Calculated properties

According to DD-RSH-CAM with spin-orbit coupling, Na2SeS (P-3m1) has a calculated bandgap of 2.56 eV.

At the PBE0 level, LiBa23Sr6O30 (P1) shows a calculated bandgap of 1.29 eV.

At the r²SCAN+rVV10 level, KSc₂Ta₂N₅ (R-3m) shows a calculated bandgap of 0.00 eV.

According to r²SCAN+U, Ba₅V₅O₁₄ (P-3m1) has a calculated bandgap of 0.37 eV.